With DFT-HSE06, we obtain for K5CuBi2 (R-3m) a computed electronic band gap of 0.72 eV.
Calculations on CoNi5 (P-62m) (+2% biaxial strain in the (0001) plane) with PBEsol+DMFT yield a computed electronic band gap of 0.00 eV.
When TiO2 (Pbca) is measured, the band gap is 3.2 eV (brookite). Calculations on brookite titania with GLLB-SC yield a computed electronic band gap of 4.37 eV.
With DFT-HSE06, we obtain for CdZn5SSe5 (P3m1) (-0.8% uniaxial strain along [11-20]) a computed electronic band gap of 2.29 eV.
As measured, unstrained Bi2Se3 (tetradymite, R-3m) has a band gap of 0.27 eV (298 K). Calculations on orthorhombic bismuth triselenide (Pnma) (+0.75% biaxial strain in the (001) plane) with DFT-r2SCAN yield a computed electronic band gap of 1.23 eV.
With HSE06@PBE, we obtain for CsLuCl2Br2 (R3m) (at 2 GPa) a computed electronic band gap of 5.74 eV.
Calculations on Si2H2Cl4 (P2_1/c) (at 1 GPa) with HISS yield a computed electronic band gap of 6.41 eV.
With DFT-HSE06, we obtain for B2PAs (R3m) (+2.4% biaxial strain in the (10-10) plane) a computed electronic band gap of 1.46 eV.
Calculations on IrCo2 (Fd-3m) with DFT-HSE06 yield a computed electronic band gap of 0.00 eV.
In experiments on unstrained KTa0.5Nb0.5O3 (alloy), the band gap is 3.6 eV. With DFT-HSE06, we obtain for K2TaNbO6 (Cm) (+1% uniaxial strain along [001]) a computed electronic band gap of 3.44 eV.
Measurements on S (Fddd) at ambient pressure find a band gap of 2.65 eV (direct). Calculations on sulphur (P3_221) (at 1 GPa) with evGW0@r²SCAN yield a computed electronic band gap of 3.89 eV.
Calculations on Ga7AlTe3Se5 (P3m1) (at 8 GPa) with PBEsol+D3(BJ) (remark: doubtful: the gap is so narrow that the bands may be crossed or inverted) yield a computed electronic band gap of 0.13 eV.
With PBEsol+DMFT, we obtain for Pt3Pd4 (R3) a computed electronic band gap of 0.00 eV.
Calculations on Ta3Nb2CrC6 (P3m1) (-3% uniaxial strain along [1-100]) with optB86b-vdW yield a computed electronic band gap of 0.00 eV.
In experiments on unstrained SnS (Pnma), the band gap is 1.08 eV (300 K, optical absorption). With LC-ωPBE, we obtain for herzenbergite (tin(II) sulfide) (+1.6% biaxial strain in the (001) plane, other dimensions held) a computed electronic band gap of 5.67 eV.
Calculations on magnesium gallate (Pnma) with DFT-r2SCAN yield a computed electronic band gap of 3.80 eV.
With HSE06+D3(BJ), we obtain for C10H8Br2Cl2N2Pt (P-1) (at 1 GPa) a computed electronic band gap of 3.20 eV.
Calculations on α-selenium(IV) oxide (+2.25% shear strain between [110] and [001]) with BLYP+D3 yield a computed electronic band gap of 3.31 eV.
Calculations on AuPd2InSn4 (P-3m1) (on the lattice of AuCu2InSn4) with DFT-PBEsol yield a computed electronic band gap of 0.00 eV.
With DFT-r2SCAN, we obtain for Rb2KAs (P6_3/mmc) (+1% biaxial strain in the (0001) plane) a computed electronic band gap of 0.31 eV.
Calculations on ZrBi (P2_13) with DFT-HSE06 yield a computed electronic band gap of 0.00 eV.
Experiment gives Al2Se3 (defect wurtzite, P63mc) a band gap of 3.1 eV (300 K). Calculations on aluminium selenide (I4_1md) with DD-r²SCANH yield a computed electronic band gap of 4.19 eV.
Calculations on K2Te5 (C2/m) with MS1 yield a computed electronic band gap of 0.24 eV.
With DFT-HSE06, we obtain for Ag2Rh5 (I4/mmm) a computed electronic band gap of 0.00 eV.